formula & symmetry & case & functional & remark & defect formation energy [eV] \\
\hline
Zr5Rh2Pt & Fmmm & neutral Rh vacancy (VRh), 32-atom cell, from the pure elements & DFT-HSE06 & doubtful: it includes the strain energy of another functional's geometry & 2.41 \\
MnGaGe & I4/mmm & neutral Ge vacancy, 30-atom cell, from the pure elements & r²SCAN+rVV10 & doubtful: it includes the strain energy of another functional's geometry & 1.56 \\
LaScNi2Sn2 & C2/m & neutral Ni vacancy (VNi), 24-atom cell, from the pure elements & DFT-HSE06 & doubtful: it includes the strain energy of another functional's geometry & 1.31 \\
Sr2ZrAlO6 & Fm-3m & neutral Sr antisite on the Zr site (SrZr), 40-atom cell, from the pure elements & DFT-HSE06 & doubtful: it includes the strain energy of another functional's geometry & 10.88 \\
BaYF5 & P4/mmm & neutral Y vacancy (VY), 28-atom cell, from the pure elements & WC & doubtful: it includes the strain energy of another functional's geometry & 19.05 \\
TiTa3NbC5 & Cm & neutral C vacancy (VC) (next to 1 Nb and 5 Ta), 30-atom cell, from the pure elements & optB88-vdW & doubtful: it includes the strain energy of another functional's geometry & 0.71 \\
half-Heusler HfRhAs & F-43m & neutral Rh vacancy (VRh), 24-atom cell, from the pure elements & PET-OMat-S (machine-learned potential) & - & 2.06 \\
Ba3Au4 & R-3 & neutral Ba vacancy (VBa), 28-atom cell, Au-rich & PET-OMAD-S (machine-learned potential) & - & 0.38 \\
Cd3Hg3SeTe5 & P1 & neutral Cd vacancy (VCd) (site 3 of 3), 24-atom cell, from the pure elements & DFT-HSE06 & doubtful: it includes the strain energy of another functional's geometry & 3.16 \\
ZrNi3Ge2Si2 & Pm & neutral Ge vacancy (VGe) (10-fold site), 32-atom cell, from the pure elements & DFT (LDA) & doubtful: it includes the strain energy of another functional's geometry & 0.67 \\
VPd9Zn2 & P4/mmm & neutral vanadium antisite on the Zn site, 48-atom cell, from the pure elements & PET-OMat-S (machine-learned potential) & - & 0.02 \\
Ba2LuBiO6 & C2/m & neutral O vacancy (VO) (5-fold site), 30-atom cell, from the pure elements & optPBE-vdW & doubtful: it includes the strain energy of another functional's geometry & 2.93 \\
Zr2IrCo & R-3m & neutral Zr vacancy (VZr), 32-atom cell, from the pure elements & SevenNet-l3i5 (machine-learned potential) & - & 2.04 \\
SrZr2Pt2 & I4/mmm & neutral Sr self-interstitial (Sr_i), 25-atom cell, from the pure elements & DFT-HSE06 & doubtful: it includes the strain energy of another functional's geometry & 3.77 \\
Ba2Ir2SnSi & P4mm & neutral Si vacancy (VSi), 24-atom cell, from the pure elements & DFT-HSE06 & doubtful: it includes the strain energy of another functional's geometry & 3.97 \\
Ca6S5 & C2/m & neutral S vacancy (site 3 of 3), 33-atom cell, S-rich & MACE-MPA-0 (machine-learned potential) & - & 4.73 \\